Simulation summary

crystal; method; result; experiment
K₂PtS₂(013) [Immm] on GeO₂(101̄0) [P3₁21]; r²SCAN+rVV10 with HSE06 band edges; "Ev(K₂PtS₂) - Ev(GeO₂) 3.58 eV; Ec(K₂PtS₂) - Ec(GeO₂) 0.549 eV"; -
CdS(0001)A [P6₃mc] on InP(111)B [F4̄3m]; r²SCAN+rVV10 with HSE06 band edges; "Ev(CdS) - Ev(InP) -0.555 eV; Ec(CdS) - Ec(InP) 0.254 eV"; "the interface of CdS with InP: conduction band offset = 0.56 eV (InP's edge is the higher); the interface of InP with CdS: valence band offset = 0.77 eV (InP's edge is the higher, (110) face, crystalline CdS on InP(110), photoemission)"
C2/c SrAl4O7(001) on Fm-3m BaS(100); r²SCAN+rVV10 with HSE06 band edges; "Ev(SrAl₄O₇) - Ev(BaS) -1.03 eV; Ec(SrAl₄O₇) - Ec(BaS) 1.50 eV"; -
KAs(001) [P2₁2₁2₁] on InSb(100) [F4̄3m]; r²SCAN+rVV10 with HSE06 band edges; "Ev(KAs) - Ev(InSb) -0.817 eV; Ec(KAs) - Ec(InSb) 0.441 eV"; -
K₂Te(110) [Fm3̄m] on Sr₂SnS₄(100) [Ama2], fit 2; r²SCAN+rVV10 with HSE06 band edges; "Ev(K₂Te) - Ev(Sr₂SnS₄) 1.75 eV; Ec(K₂Te) - Ec(Sr₂SnS₄) 0.948 eV"; -
Pn-3m Ag2O(100) on Fm-3m CaO(100); r²SCAN+rVV10 with HSE06 band edges; "Ev(Ag₂O) - Ev(CaO) 0.601 eV; Ec(Ag₂O) - Ec(CaO) -3.68 eV"; -
AgInS₂(101) [I4̄2d] on MoSe₂(0001) [P6₃/mmc]; r²SCAN+rVV10 with HSE06 band edges; "Ev(AgInS₂) - Ev(MoSe₂) -0.658 eV; Ec(AgInS₂) - Ec(MoSe₂) -0.606 eV"; -
ZnS(100) [F4̄3m] on Y₃TaO₇(010) [C222₁], fit 2; r²SCAN+rVV10 with HSE06 band edges; "Ev(ZnS) - Ev(Y₃TaO₇) 0.692 eV; Ec(ZnS) - Ec(Y₃TaO₇) -0.969 eV"; -